Simulation summary

compound & symmetry & system & method & remark & result \\
\hline
lone Ge ad-atom on Rh(100) & - & - & RPBE & the same calculation in r2SCAN+rVV10 missed its lab check on barriers & minimum activation energy for surface diffusion by hopping 0.846 eV; barrier for replacement of a surface-layer atom by the adatom (exchange process) 1.137 eV \\
monoclinic ZrO2(-111), starting from the bare surface, with 2 F put in place of O at 0.8 per nm² & - & recoil ejection of ZrF from the surface, kick along the outward surface normal applied to ZrF as a unit, bridging ligands included, 5 Zr-O, 1 Zr-F and 1 F-Zr surface bonds, Zr 1.15 Å beneath the topmost atom, 1.33 nm² supercell, T = 0 K & r²SCAN & not checked against measurements & frozen-fragment dissociation energy for loss of neutral ZrF 20.87 eV \\
a-Si3N4 with 4.3 NH2/nm² and 4.3 NH/nm² & - & etch step (*N)Si(OH)3 + H2O(g) + H2O(g) → *NH + H2O(g) + Si(OH)4(g) (H2O breaking the last Si-N back bond, with a second H2O as the proton's relay; once the site has reacted with 2 H2O), reacting Si initially has nearest neighbors O at 1.62, 1.64 and 1.64 Å and N at 1.75 Å and loses its bond to the one at 1.75 Å, 1.16 nm² cell & r²SCAN+rVV10 & not checked against measurements; its edge-sharing tetrahedra may be unusually reactive; one patch of a glass that a learned potential made; one site of one small amorphous model; the surface is metastable, as it has a lower form & reaction energy from separated reactants to separated products 0.04 eV; reaction energy before product desorption (relative to isolated reactants) -1.69 eV; energy required to desorb both gaseous products 1.73 eV \\
zero-bias MIM junction of FE Hf0.5Zr0.5O2(111) (Pca2_1) with Ru(0001) on both sides & - & 6 cation planes thick, ordered alloy, hcp Ru strained to fit the film, abrupt single-domain model, polarization counted from cubic fluorite, with Mo in place of all the outermost cations and 1 O added for each outermost cation at its top interface, polarized toward the top interface & spin-polarized r²SCAN+rVV10 on geometries relaxed without spin & the same calculation in HSE06 missed its lab check; rough, as the potential in the film isn't linear; the film became distorted at an interface & n-type Schottky barrier with polarisation pointing away from the interface 2.00 eV; electron barrier height for polarization directed toward the interface 2.39 eV; Schottky barrier for holes ΦBp (P away from the contact) 2.68 eV; hole barrier height for polarization directed toward the interface 2.29 eV \\
near-interface Si dangling bond with three O back-bonds at SiO2/Si(110) & - & 4.3 Å into the amorphous SiO2 from interface 2, total charge 0, reaction: Si-H + HCl → Si-Cl + H2 & r²SCAN+rVV10 + transition-state theory with a kT/h prefactor & one path at one site in one model; not checked against measurements & log10 of the reverse-reaction rate per second with zero-point vibrational energy correction, 125 °C -19.0; log10 of the reverse-reaction rate per second with zero-point vibrational energy correction, 400 °C -5.7 \\
non-crystalline In–Ga–Zn oxide with [In]:[Ga]:[Zn] = 4:1:1 & - & O atom (bonded to 2 In, 1 Ga and 1 Zn at 1.86 to 2.54 Å), quenched, defect-free, sample ID 7 & HSE06 on r²SCAN geometries & such values missed their lab check; a learned potential made the glass & ¹⁷O NMR quadrupolar coupling parameter C_Q 3.07 MHz \\
conversion of the ring species cyclo[C(CH2CH3)(SiH2)CHCHCHCH]* to cyclo[C(CH2CH3)(SiH)CHCHCHCH]* with release of H* onto Co/Si-terminated CoSi2(110) & - & - & rev-vdW-DF2 & this method missed its lab check; no saddle was found on the path & maximum energy along the proposed reaction path, relative to the adsorbed reactant 0.12 eV \\
near-interfacial V_O defect with one H atom added, a-SiO2 on a-InGaZnO4 & - & 5.6 Å into the a-SiO2 from interface 2 & r²SCAN & one site in one model; the passivant doesn't stay bonded at the defect; not checked against measurements & passivation reaction energy referenced to H2 molecules, with the Fermi level at mid-gap of amorphous InGaZnO4 (negative = exothermic) 0.15 eV \\
SiH(CH3)3* on Cl-precovered Mo(110), 8.0 Cl nm⁻² & - & A = 1.12 nm² & r²SCAN+rVV10//rev-vdW-DF2 & the same calculation in rev-vdW-DF2 missed its lab check on clean surfaces & ΔE_ads (negative for stable adsorption) -0.39 eV \\
amorphous SiOₓ with x = 1.75 (modelled as Si40O70) & - & reaction Si-Si + HCl → Si-Cl + H-Si of one molecule with one Si-Si bond, at one 2.34 Å bond picked as typical, with the attacked Si bonded to 3 O and 1 Si, and the leaving Si to 3 O and 1 Si at angles of 102°, 115° and 120° to the bond & r²SCAN+rVV10 & the glass is a bond-switching model & ΔE_ZPE (free gas + empty glass → pre-reactive complex) 0.05 eV; ZPVE contribution to the reaction energy ΔEr (w.r.t. the gas-phase reactant and guest-free glass) 0.12 eV \\
Y-doped InP (F-43m, 6.25% of In sites substituted, 1.2×10²¹ cm⁻³) & - & ordered neutral dopants, r2SCAN+rVV10 lattice parameters of the pristine host, spin-orbit coupling neglected & LAK on r²SCAN geometries & not checked against measurements & free carriers per dopant in the host bands 0.00 \\
HCOOH* → CHOH* + O* on EtCp-precovered Ir(211) (1.6 EtCp/nm²) & - & A = 1.82 nm² & RPBE//rev-vdW-DF2 & - & activation energy from the adsorbed reactant 0.74 eV; activation barrier for the back reaction starting from separately adsorbed products 1.51 eV \\
bare (10-10) surface of AlN & - & ordered monolayer of the phosphonic acid C2H7O3P (R-PO(OH)2 → RPO3H* + H*, R = ethyl, H* on a surface anion), packing density 2.59 molecules/nm², 2 per supercell & BEEF-vdW on rev-vdW-DF2 geometries & not checked against measurements; protons moved, so the layer isn't quite the equation's product & average reaction energy per adsorbate (uncoated surface and gas as reference, negative = favourable) -6.25 eV \\
atomic H on Ru (0001) pre-dosed with Me-amd at 3.1 nm⁻² & - & 1.59 nm² cell, Me-amd: N,N'-dimethylacetamidinate & RPBE//rev-vdW-DF2 & the same calculation in rev-vdW-DF2 missed its lab check on clean surfaces; the clean surface's cell may differ in width & change in adsorption energy relative to the clean surface (positive = weaker binding) 0.09 eV \\
amorphous In-Ga oxide (In:Ga = 1:5) & - & O atom (bonded to 1 In and 3 Ga; 3.86 Å from the defect) at an O vacancy holding two H (charge +2; as one H on metal and a hydroxyl; the missing O was bonded to 3 Ga; nearest metals Ga at 1.8 Å, Ga at 2.1 Å, Ga at 2.1 Å, Ga at 3.1 Å and Ga at 3.6 Å) & LAK on r²SCAN geometries & such values missed their lab check; a learned potential made the glass & ¹⁷O NMR quadrupolar coupling parameter C_Q 1.73 MHz \\
a-In-Zn-O (cation ratio In:Zn = 2:1) & - & Zn atom (bonded to 4 O; 2.76 Å from the defect) at interstitial H (charge +1; as a hydroxyl; nearest metals Zn at 2.4 Å, In at 2.6 Å, Zn at 2.8 Å, In at 2.9 Å and In at 2.9 Å) & LAK on r²SCAN geometries & such values missed their lab check; a learned potential made the glass; the sign means little, as η is near 1 & ⁶⁷Zn quadrupolar coupling constant C_Q -14.7 MHz \\
C-type Y2O3 & - & O interstitial, spin-polarized, total moment 0 μB at charge state 0 and 1 μB at charge state -1, not the lowest-energy structure but a metastable one at charge state 0 & DD-r²SCAN & a lower electronic state was found; one charge is never the lowest (negative U); one vibration describes it poorly; from an extrapolated curve; such values missed their lab check & Huang–Rhys factor S for relaxation in charge state -1 from the geometry of charge state 0 150 \\
a single Ti adatom at a close-packed step of Ag(100) & - & - & r²SCAN+rVV10 & the adatom is metastable, as it's lower once it enters or rearranges the surface & nearest-neighbour distance to Ag at the foot of the step 2.76 Å; atoms-in-molecules (Bader) charge at the step foot 0.98 e; absolute Hirshfeld spin magnetic moment at the base of the step 2.14 μ_B \\
clean Pd(111) & - & ordered monolayer of the amine C6H7N (R-NH2 → RNH2*, R = phenyl), packing density 4.36 molecules/nm², 2 per supercell & BEEF-vdW on rev-vdW-DF2 geometries & not checked against measurements; r2SCAN+rVV10's magnetism here may be an artefact; not every molecule is bonded to the surface & average reaction energy per adsorbate (uncoated surface and gas as reference, negative = favourable) -0.65 eV \\
bare GaP(110) & - & etch step *PH2 + *PH → *P + PH3(g) (PH3 forming from PH2 and a neighbouring PH; once the site has reacted with 3 HCl), 1.25 nm² cell & RPBE//r²SCAN+rVV10 & not checked against measurements; a better way to the gas may need less; the initial surface may have a lower form & overall energy barrier (largest increase from any state to a subsequent one, including desorption) 1.64 eV \\
β-Ga2O3 & C2/m, #12 & complex formed by Li incorporated on the Ga sublattice and Ti incorporated on the Ga sublattice, charge +1, spin 1, on the Ga site with 4 O at a mean 1.84 Å and the Ga site with 6 O at a mean 2.00 Å, about C1 symmetry, nucleus: Ga with 4 O at 1.82 to 1.89 Å, 1.89 Å from the atom with the most spin & DD-PBE0 on HSE06 geometries & - & net unpaired spin inside the atomic Voronoi polyhedron -0.006 electrons \\
vapor-phase exchange reaction of MoF5 with SiH3N(CH3)2 yielding Mo(N(CH3)2)F4 and SiH3F & - & - & ωB97X-D3(BJ) (ωB97X-V for some structures) & - & Δ‡S at 298 K and 1 bar (doublet PES, referenced to separated reactants) -213.3 J/(mol K); ΔZPVE from the separated reactants to the doublet TS 9.8 kJ mol⁻¹ \\
3C-SiC & F-43m, #216 & Ni incorporated on the Si sublattice, 3C polytype, charge +1, spin 1/2, about C3v symmetry, nucleus: Si with 4 C at 1.87 to 1.89 Å, 3.13 Å from the atom with the most spin, mean of 3 alike & HSE06 & the isotropic part lacks core polarization & isotropic hyperfine constant a(²⁹Si) -13.1 MHz; ²⁹Si anisotropic hyperfine parameter b (with A∥ = a + 2b) -2.04 MHz \\
AlEt3 adsorbed on bare In0.5Ga0.5As(110) & - & coverage 0.69 per nm², intact & HSE06-D3//r²SCAN+rVV10 & the same calculation in r2SCAN+rVV10 missed its lab check; the alloy is an ordered stand-in; counts from the monomer, though the vapour can be largely dimers & binding energy to the surface (negative if bound) -1.80 eV \\